DFT results

r²SCAN gives KFeAlH6 [Imma] a maximum mass loss as H$_{2}$ of 4.73 %.